DFT results

r2SCAN meta-GGA run on MgGdAg (P-62m), (10-10) surface, 13.2 Å film (remark: not the ground state; doubtful: the result may have an error that comes from the set-up or the analysis) finished: largest local magnetic moment (spin contribution) = 7.547 μB
DFT (PBEsol) run on orthorhombic titanium ruthenium germanide TiRuGe (Pnma, #62), As-for-Ge substitution, 1 out of 8 finished: substitution energy = -0.46 eV
r2SCAN meta-GGA run on tetragonal Ga2S2Te (I4_1md, #109), I-for-S substitution, 1 out of 16 finished: unit cell dimension a = 7.172 Å, c-axis length = 10.39 Å, average bond length at the dopant site (3 nearest neighbors) = 2.812 Å, relative change in mean atomic volume = 2.479 %
r²SCAN+rVV10 run on ilmenite-type nickel titanate (remark: not the ground state) finished: largest local magnetic moment (spin contribution) = 1.665 μB [experiment: ordered moment = 2.2 μB (trigonal, for Ni, 4.2 K)]
rVV10 run on triclinic Li4H16As3PC4O12 (P1, #1) (remark: doubtful: the cell isn't fully relaxed) finished: formation energy from the elements = -1.06 eV/atom
HSE06 hybrid DFT run on epsilon-molybdenum trioxide, Si-for-O substitution (site 3 of 3), 1 out of 24 (remark: doubtful) finished: calculated maximum bandgap in the neighbourhood of the Fermi energy = 0.933 eV, total spin moment m_s of the cell = 0.500 μB, largest local magnetic moment (spin contribution) = 0.252 μB [experiment: undoped MoO3 (Pnma): band gap = 2.9 eV]
MS-PBEl run on monoclinic Ba-Ag-Sn compound Ba3Ag4Sn2 (C2/m, #12), (1 1 0) surface plane, t_film = 8.9 Å finished: density of states within about 0.2 eV of the Fermi energy = 0.761 states/eV per atom
r²SCAN+SOC run on CsCl-type LuCd, (1 1 0) surface plane, t_film = 15.3 Å finished: density of states within about 0.2 eV of the Fermi energy = 0.851 states/eV per atom
r²SCAN+D3(BJ) run on ZrRh2Cu (P4/mmm) finished: density of states within about 0.4 eV of the Fermi energy = 0.769 states/eV per atom
r²SCAN+D3(BJ) run on monoclinic Pt3S2Se2Te2 (Cm, #8), neutral Se vacancy (site 2 of 2), supercell size: 36 atoms finished: mean outward NN displacement Δr around the defect = 0.003 Å, maximum host-atom displacement Δr_max = 0.073 Å
DFT (PBEsol) run on ScNiNO (Pmmm), neutral O interstitial, 32-atom cell finished: density of states within about 0.4 eV of the Fermi energy = 0.381 states/eV per atom, degree of spin polarisation around E_F = 0.24 %, total spin moment m_s of the cell = 0.161 μB, largest local magnetic moment (spin contribution) = 1.137 μB
DFT (PBEsol) run on rhombohedral Cu3NbSe3Te (R3m, #160), neutral antisite Se on the Te sublattice, pure-element reservoirs, 32-atom supercell finished: formation energy = -0.44 eV
HSE06 hybrid DFT run on monoclinic Fe-Zn-Ga compound Fe4ZnGa (C2/m, #12), (1 1 0) surface plane, t_film = 10.5 Å finished: work function φ = 3.67 eV
PET-MAD-S 1.6+D3(BJ) (machine-learned potential) run on rhombohedral radium tin fluoride RaSnF6 (R-3, #148) (remark: without LO-TO splitting) finished: maximum zone-center phonon frequency (no LO-TO splitting) = 508 cm⁻¹
HSE03 run on trigonal Ti-Mo compound TiMo2 (P-3m1, #164), (11-20) surface plane, t_film = 8.8 Å finished: work function φ = 4.44 eV
HSE06 hybrid DFT run on orthorhombic In5N2PAs2 (Imm2, #44), (1 0 0) surface plane, t_film = 7.8 Å (remark: doubtful: it includes the strain energy of another functional's geometry) finished: E_surf = 0.53 J/m2